Formula & Symmetry & System & Functional & Remark & Result \\
\hline
fluorinated anatase TiO2(101), with 10.3 F per nm² & - & reaction Ti(Me2amd)* + F* + H(Me2amd)(g) → Ti(Me2amd)2* + HF(g) (Me2amd = N,N'-dimethylacetamidinate) at a top Ti atom (originally bonded to 4 O and 2 F), 1.16 nm² cell & HSE06-D3(BJ)//r²SCAN+rVV10 & not checked against measurements; a state may be metastable & reaction energy of ligand uptake 0.52 eV \\
low quartz (O$_2$Si) & - & Tc substituting for Si, overall spin moment 2 μB when the defect charge is +1, 1 μB when it is 0 & HISS & the spin is unsure; such values missed their lab check & vertical transition energy for radiative electron capture, initial charge state +1 3.85 eV; vertical photoionization energy for electron emission from charge state 0 6.35 eV; photon energy of vertical emission on hole capture at charge 0, if radiative 2.62 eV; vertical photoionization energy for hole emission from charge state +1 5.13 eV \\
O vacancy with added H and F near the interface of GeO2 on Ge(001) & - & d$_{int}$ = 0.4 Å (in a-GeO$_2$, from interface #1) & DFT-HSE06 & one site in one model; this method missed its lab check & E$_t$ − E$_v$ (+2/0), Ge 0.02 eV \\
O$_4$SiZr & I4$_1$/amd & O vacancy, charge +1, spin 1/2, about Cs symmetry, nucleus: O with 1 Si at 1.61 Å and 2 Zr at 2.23 to 2.24 Å, 1.61 Å from the atom with the most spin & PBEsol on HSE06 geometries & this charge is never the stable one & isotropic ¹⁷O hyperfine constant A$_{iso}$ -43.3 MHz; A$_{dip}$(¹⁷O) (A∥ = A$_{iso}$ + 2A_dip) -12.9 MHz; ¹⁷O nuclear quadrupole coupling e²Qq/h 3.31 MHz; spin-up minus spin-down electron count in the atom's Voronoi cell 0.084 electrons \\
Sc diffusion along the (11$\bar{2}$2)[1$\bar{1}$00] symmetric tilt grain boundary in hcp Ru & - & - & DFT-r2SCAN & this method missed its lab check & vacancy-mediated migration barrier of substitutional Sc on Ru sites along [1$\bar{1}$00], as an Sc–vacancy pair 2.66 eV; vacancy-mediated migration barrier of substitutional Sc on Ru sites along [11$\bar{2}$$\bar{3}$], as an Sc–vacancy pair 2.09 eV \\
Mo & Im$\bar{3}$m & cleavage through a sheet of Ru on Mo sites in the (100) plane, Ru areal density 2.52 nm⁻², i.e. 1 per 4 in-plane primitive cells, uncharged cell, interlayer spacing 1.58 Å at the cut & DFT-r2SCAN & r2SCAN probably overstates the clean faces' magnetism & rigid decohesion energy at an opening of 0.25 Å 0.376 J/m2; rigid decohesion energy at an opening of 0.45 Å 1.044 J/m2; rigid decohesion energy at an opening of 0.65 Å 1.829 J/m2; rigid decohesion energy at an opening of 0.9 Å 2.822 J/m2; rigid decohesion energy at an opening of 1.4 Å 4.478 J/m2; rigid decohesion energy at an opening of 2.2 Å 5.995 J/m2 \\
SiH3SiHSiH3 adsorbed on Si-terminated IrSi(011) (axes b < a < c) precovered with 7.6 Si per nm² & - & 1.57 nm² cell & r²SCAN+rVV10//rev-vdW-DF2 & the same calculation in rev-vdW-DF2 missed its lab check on clean surfaces; an adsorbate has partly split; an adsorbed state may be short-lived & coverage-induced change in adsorption energy from the clean surface (positive if weaker) 1.32 eV \\
HCOOH* → HCO* + OH* on CH$_2$CHCH$_2$-precovered Ir(111) (2.9 CH$_2$CHCH$_2$/nm²) & - & 1.03 nm² surface supercell & optB88-vdW//rev-vdW-DF2 & not checked against measurements & ΔE of reaction with adsorbates at infinite separation 0.01 eV \\
periodic bulk crystal of CoCl$_2$ & R-3m & etch reaction CoCl2(s) + N2H4(g) → CoCl2(N2H4)(g) & ωB97M-V//r²SCAN+rVV10 & only r2SCAN+rVV10 has a lab check's verdict & total reaction energy per atom removed 1.13 eV \\
4H-CSi & - & complex of vanadium substituting for Si and the Si vacancy, 4H polytype, charge -1, spin 1, on the hexagonal site of Si and the quasi-cubic site of Si, about Cs symmetry, nucleus: V with 4 C at 1.77 to 2.01 Å, part of the defect, 3.1 Å from the atom with the most spin & DFT-HSE06 & transition-metal guests' couplings missed their lab check; the orbital term is left out, and may be large & ⁵¹V principal hyperfine parameter A$_{ii}$ closest to zero -0.07 MHz; A(⁵¹V) principal value (second largest in magnitude) -7.19 MHz; A(⁵¹V) principal value (largest in magnitude) 9.21 MHz; core-electron contribution to the ⁵¹V Fermi contact coupling 14.8 MHz \\
hydroxylated (0001) slab of hexagonal La$_2$O$_3$ (OH coverage: 10.0 nm⁻²) & - & C atom (in C6H17N2OZr; bonded to 2 H, N and C; one of 2 alike) of the adsorbed product of the step O-Zr(NEtMe)3* + H2O → O-Zr(NEtMe)2(OH)* + HNEtMe (earlier: Zr(NEtMe)4 binds at O-H and loses NEtMe as HNEtMe), areal coverage of 0.83 per square nanometer & HSE06 ΔSCF on r²SCAN+rVV10 geometries & its lab check passed, but had no case like this; one of several forms of this termination; the surface is metastable, as it has a lower form; the product may have lower forms; a little less sure, as it converged slowly & C 1s BE (vs. E$_{vac}$ of the adsorbate-free surface, one-point calibration to experiment) 289.52 eV \\
CdSe & P6$_3$mc & In on Cd's site at the I2 stacking fault on (0001), defect charge of +1 & r²SCAN (VASP) & - & indium Bader net charge at the nearest site to the fault plane 1.1 e; minimum In–Se separation for the site nearest the fault plane 2.620 Å; In off-site displacement (site nearest the fault plane) 0.00 Å; Bader charge of In far from the fault 1.1 e; shortest In–Se bond length far from the fault 2.619 Å; off-center displacement of In far from the fault 0.00 Å \\